DFT results

crystal & symmetry & system & theory & bulk modulus K [GPa] \\
\hline
In$_{2}$AlMnBa & No. 123 & - & PET-OMat-S (machine-learned potential) & 48 \\
SnLiNO & No. 59 & - & MACE-MPA-0 (machine-learned potential) & 110 \\
AlYCO & No. 166 & - & r²SCAN & 164 \\
Al$_{2}$PtZr$_{6}$ & No. 189 & - & MACE-MPA-0 (machine-learned potential) & 115 \\
CeTeF & No. 129 & - & SevenNet-l3i5 (machine-learned potential) & 49 \\
SnGe$_{5}$Se$_{5}$Te & No. 10 & - & MACE-MPA-0 (machine-learned potential) & 58 \\
Al$_{2}$TlMg$_{2}$ & No. 10 & - & PET-MAD-S 1.6 (machine-learned potential) & 46 \\
CuCrNb$_{4}$B$_{4}$ & No. 83 & - & HSE & 266 \\
Au$_{2}$Ba & No. 191 & lattice parameters set to BaGe$_{2}$ values & SOGGA11 & 50 \\
Ru3CuZn4 & Cmcm & - & PET-OMat-S (machine-learned potential) & 158 \\
TiNiScSi$_{2}$ & No. 12 & - & PET-OMat-S (machine-learned potential) & 135 \\
SnCu$_{2}$SrSb$_{2}$ & No. 164 & - & r²SCAN & 56 \\